Computed values

Within r2SCAN (VASP), Li in an interstitial site at the coherent twin boundary with (111) twin plane in boron monophosphide (BP) [F4̄3m, No. 216] (ortho-twin, in the +1 charge state) (remark: not checked against measurements; uncertain by about 0.005 eV from the potential step across the fault) is found to have a minimum segregation energy over sites in the planar fault, for the side of the polar fault on which the defect has the lower energy, negative if bound to the fault of -0.001 eV.

Within r2SCAN+rVV10, a Si atom (in C2H6ClSi; bonded to 2 C and Cl, and to O of the surface) of reacted SiMe2Cl2 (split into C2H6ClSi (on O) and Cl (on Al)) on bare (0001) surface of α-Al₂O₃ (adsorbed at an areal density of 0.73/nm²) (remark: other products may be lower) is found to have a shortest Si–C bond length of 1.83 Å, a maximum Si–C bond length of 1.88 Å, a Si–Cl bond length of 2.09 Å, a Si–O bond length to the surface of 1.69 Å and a height h above the top non-H atom of the adsorbate-free slab of 1.8 Å.